* CCHCHCCCHO on the (111) surface of molybdenum: optB88-vdW//rev-vdW-DF2 (remark: the same calculation in rev-vdW-DF2 missed its lab check) ΔE_form with CH4, H2O and H2 gases as the energy reference 5.05 eV
* CHCHC on the (0001) surface of ruthenium: rev-vdW-DF2 (remark: this method missed its lab check) formation energy (reference species: CH4(g), H2(g)) 2.56 eV
* N on O's site in amorphous InGaZnO4 (cooled at 3 K/ps), at an O site originally bonded to Ga at 1.89 Å, Ga at 1.89 Å, Ga at 1.92 Å, Fermi level at the conduction band minimum, against ½N2 and ½O2: DFT-r2SCAN (remark: a learned potential made the glass; not checked against measurements, and a related check on crystals missed; one site in one model; includes a lasting rearrangement of the glass) formation energy of the defect in the +1 charge state 4.97 eV